First-principles data

At the DFT-PBEsol level, a two-dimensional crystal of VFeBr6 shows a unit cell dimension a of 6.342 Å, an average nearest-neighbour interatomic distance of 2.487 Å and a z_max − z_min of the atomic positions of 2.885 Å.
At the DFT-r2SCAN level, hexagonal K3Sb (P63/mmc, hexagonal) (at a pressure of 4.5 GPa) shows a unit cell dimension a of 5.683 Å, a unit-cell parameter c of 9.920 Å, a density of 2.861 g/cc, an average nearest-neighbour interatomic distance of 3.261 Å, a minimum distance from Sb to its nearest neighbors of 3.281 Å and a longest Sb–neighbour distance in the first coordination sphere of 3.659 Å. When K3Sb (hexagonal, P63/mmc) at ambient pressure is measured, the density is 2.35 g/cm³ (calculated density). When K3Sb (α, P63/mmc) at ambient pressure is measured, a = 6.03, c = 10.69 Å.